Computed values

bare AlN(000-1)-2×2 surface with Al adatoms, reaction H2(g) → H* + H* (dissociative adsorption; H goes to the Al adatom and H to the N rest atom) at an adatom and the nearest rest atom (bare Al and bare N), lateral cell area of 1.00 nm² | r2SCAN+rVV10 | Bader charge of the reacting N atom at the transition state: -2.27 e | Bader charge of the reacting Al atom at the transition state: 2.32 e
OH-terminated amorphous Al2O3 (7.2 OH nm⁻²), reaction [C4H12NSi]* + Mo(C6H6)2 → [C4H12NSi]Mo(C6H6)* + C6H6 at a full inhibitor layer of bis(dimethylamino)dimethylsilane (bound by SiMe2(NMe2)2 + H* → SiC4H12N* + C2H7N; 1.8 per nm²), less one molecule per cell,, slab cell with a surface area of 1.11 nm² | r2SCAN+rVV10 (remark: an unconfirmed saddle; one patch of a glass that a learned potential made; the slab has a lower form) | Bader charge of the reacting N atom at the transition state: -1.42 e | Bader charge of the reacting Mo atom at the transition state: 1.22 e
bare Mo(110), reaction Mo(NtBu)2(NMe2)2 → Mo(NtBu)2(NMe2)* + NMe2* (Mo(NtBu)2(NMe2)2 = bis(tert-butylimido)bis(dimethylamido)molybdenum) at a full inhibitor layer of bis(dimethylamino)dimethylsilane (bound by SiMe2(NMe2)2 → SiC6H17N2* + ½ H2; 2.0 per nm²), 1.54 nm² cell | r2SCAN+rVV10 (remark: an unconfirmed saddle; the inhibitors move aside, over an unknown barrier) | Bader charge of the reacting N atom at the transition state: -1.12 e
a-Si3N4 with 4.3 NH2/nm² and 4.3 NH/nm², reaction N-H* + Mo(MeCp)(CO)2(NO) → N-Mo(CO)2(NO)* + MeCpH (Mo(MeCp)(CO)2(NO) = dicarbonyl(methylcyclopentadienyl)(nitrosyl)molybdenum) at a full inhibitor layer of acetic acid (bound by AcOH + NH2* → C2H3O2* + NH3; 4.3 per nm²), slab cell with a surface area of 1.16 nm² | r2SCAN+rVV10 (remark: one patch of a glass that a learned potential made; the slab has a lower form) | Bader charge of the reacting N atom at the transition state: -2.10 e | Bader charge of the reacting H atom at the transition state: 0.36 e | Bader charge of the reacting Mo atom at the transition state: 1.77 e | Bader charge of the reacting C atom at the transition state: -0.20 e